Q: What does r2SCAN+rVV10 give for PH3 adsorbed on bare TiN(111), ending in Ti (coverage 1.08 per nm², intact) (remark: this method missed its lab check; the slab's magnetism is unchecked; the slab's magnetism is probably much exaggerated; at best metastable, as a reacted form is lower in r2SCAN+rVV10)?
A: The E_ads (negative for stable adsorption) is -1.45 eV.

Task: estimate the HSE result for Ga_Al in α-Al2O3 (lowest-energy configuration for each charge state) (remark: the supercell may bias an open shell's anisotropy; not checked against measurements).
Answer: (+1/0) charge transition level above the VBM at -1.5% hydrostatic volume change 0.127 eV, (+1/0) charge transition level above the VBM at +1.5% hydrostatic volume change 0.203 eV, CTL (+1/0) referenced to the valence band edge, -2% in-plane biaxial strain on (001) 0.006 eV, CTL (+1/0) referenced to the valence band edge, +2% in-plane biaxial strain on (001) 0.132 eV, defect level E(+1/0) − E_v in the most stable orientation, uniaxially stressed along [100] to -1% strain 0.138 eV and defect level E(+1/0) − E_v in the most stable orientation, uniaxially stressed along [100] to +1% strain 0.165 eV

Task: estimate the r²SCAN result for Cl_O in β-Ga2O3 (space group No. 12) (lowest-energy configuration for each charge state) (remark: not checked against measurements).
Answer: relaxation volume of the defect with charge +1, electron chemical potential at the VBM 9.7 Å3, relaxation volume for q = +1, E_F at the CBM 16.9 Å3, change in formation energy per unit tensile biaxial strain in the (001) plane for charge state +1 with the Fermi level at the valence band maximum -102 meV/% and strain derivative of the defect formation energy under uniaxial tension along [100], charge state +1, Fermi level at the VBM -5 meV/%

Q: What does harmonic transition-state theory on optB88-vdW//rev-vdW-DF2 give for the reaction CH3C(CH2)(CH3)N* → CH3C(CH3)N* + CH2* on Si-terminated TaSi2(10-12) (remark: the same calculation in rev-vdW-DF2 missed its lab check on barriers; the barrier may be far too high, as the path may not begin at the reactant's lowest pose)?
A: The log10 of the rate constant of the forward reaction in s⁻¹ at 200 °C is -0.5, the log10 of the rate constant of the forward reaction in s⁻¹ at 300 °C is 2.0 and the log10 of the rate constant of the forward reaction in s⁻¹ at 400 °C is 3.8.

Q: What does r2SCAN on r2SCAN+rVV10 geometries give for a surface O atom (bonded to Si, and to Hf of the adsorbate; 0.3 Å below the adsorbate-free surface's top heavy atom) beside the adsorbed product of the step O-Hf(C5H5)(NMe2)2* + HCOOH → O-Hf(C5H5)(NMe2)(O2CH)* + HNMe2 (earlier: HfCp(NMe2)3 binds at O-H and loses NMe2 as HNMe2) on α-cristobalite SiO2(101) slab with single (Q3) silanols at a coverage of 4.9 nm⁻² (0.61 nm⁻² coverage) (remark: the product may have lower forms)?
A: The net Bader charge of the oxygen atom in the ground state is -1.48 e and the net Bader charge of the core-ionized oxygen atom, core-hole charge included is -0.84 e.

Task: estimate the RPBE on rescaled r2SCAN geometries result for a free-standing 2.96 nm thick (110) film of Al (space group Fm-3m) (21 atomic layers, 300 K, current along [001]) (remark: not checked against measurements).
Answer: ballistic conductance per width G/W at -0.2 eV relative to the Fermi level 46.6 G₀/nm, ballistic conductance per width G/W at -0.1 eV relative to the Fermi level 48.4 G₀/nm, ballistic conductance per width G/W at +0.1 eV relative to the Fermi level 46.6 G₀/nm and ballistic conductance per width G/W at +0.2 eV relative to the Fermi level 46.6 G₀/nm

Q: What does HSE give for a Si dangling bond (backed by two Si and one Ge, a model of the Pb1 centre) near the interface of SiO2/Si0.5Ge0.5(001) interface with the Si0.5Ge0.5 strained to Si (1.0 Å from interface 1 on the Si0.5Ge0.5 side) (remark: one site in one model; this method failed its lab check on Si and SiC)?
A: The vertical charge transition level above the Si0.5Ge0.5 VBM (charge 0 → -1) is 0.88 eV, the reorganisation energy released in charge state -1 after vertical charge transition from 0 is 0.37 eV, the vertical charge transition level above the Si0.5Ge0.5 VBM (charge -1 → 0) is 0.06 eV, the reorganisation energy released in charge state 0 after vertical charge transition from -1 is 0.45 eV and the configuration-coordinate difference ΔQ between the 0 and -1 charge states is 3.3 amu^½ Å.

Task: estimate the scalar-relativistic r2SCAN result for the isolated neutral F–Bi diatomic system (vs. E_cm, classical scattering on the repulsive part of V(r), lowest state found) (remark: not checked against measurements).
Answer: momentum-transfer cross section at 100 eV 3.56 Å², momentum-transfer cross section at 300 eV 2.18 Å², momentum-transfer cross section at 1000 eV 1.11 Å² and momentum-transfer cross section at 3000 eV 0.542 Å²

Task: estimate the CCSD(T)//ωB97X-D3(BJ) result for gaseous CF2=CFCH=CH2 (name: 1,1,2-trifluoro-1,3-butadiene).
Answer: vertical ionisation energy (VIE) 9.46 eV, IE_ad 9.06 eV and adiabatic EA -0.08 eV

Q: What does r²SCAN give for wurtzite ZnO with Sr on 4.17% of the cation sites (stress-free, one quasi-random Zn46Sr2O48 cell, single domain) (remark: not checked against measurements)?
A: The second-order elastic constant C11 is 199 GPa, the second-order elastic constant C12 is 123 GPa, the second-order elastic constant C13 is 110 GPa, the second-order elastic constant C33 is 204 GPa and the second-order elastic constant C44 is 36 GPa.

Task: estimate the r²SCAN result for H_i–C_Si in beta-Si3N4 (charge -3, C1 symmetry, local vibrational mode: the 2nd highest of 3 found about its light atoms, a bend or wag of H across its bond to C) (remark: further local modes may be missing).
Answer: harmonic vibrational wavenumber 1428 1/cm

Task: estimate the r2SCAN+rVV10 result for Ir adatom (single) on Ir(111), top layer Ir_3Bi in composition (remark: this method missed its lab check on metal adatoms; the adatom is metastable, as it's lower once it enters or rearranges the surface; the added element's arrangement is assumed).
Answer: E_ads (vs. isolated atom, negative = bound) -5.359 eV

Task: estimate the r2SCAN with half a core hole result for the mean spectrum of 8 random O atoms in a-InGaZnO4 (cooling rate 3 K/ps) (defect-free quenched configuration #3, spectral broadening 1 eV, measured ZnO peak used as the energy calibration standard) (remark: such values missed their lab check; a learned potential made the glass).
Answer: oxygen K-edge XAS onset (0.25 Mb cross-section threshold) 532.14 eV, absorption-weighted mean photon energy ⟨E⟩ at the O K edge from 528 to 548 eV 538.99 eV, 1st peak energy in O K-XANES (of 2 peaks) 535.3 eV and O K-edge NEXAFS peak energy (2nd peak out of 2) 538.1 eV

Task: estimate the HSE06+rVV10 on r2SCAN+rVV10 geometries result for Sr/1H-MoS2 free-standing monolayer with one S2 double vacancy, both S atoms of a column removed (one Sr atom) (remark: not checked against measurements).
Answer: cross-layer diffusion barrier starting at the landing site 6.26 eV

Q: What does HSE give for Li13Sn5 (space group P-3m1) (r2SCAN structure)?
A: The resistivity–mean free path product for transport along a, constant-λ approximation is 21.0 ×10⁻¹⁶ Ω m², the resistivity–mean free path product for transport along c, constant-λ approximation is 45.2 ×10⁻¹⁶ Ω m² and the resistivity × mean free path (constant MFP, based on direction-averaged conductivity) is 25.6 ×10⁻¹⁶ Ω m².

Task: estimate the scalar-relativistic MP2 result for the isolated neutral Zr–Sn diatomic system (lowest electronic state found, unrestricted calculation) (remark: unlike r2SCAN's).
Answer: net number of unpaired electrons at 2.2 Å 0.00 and net number of unpaired electrons at 2.4 Å 2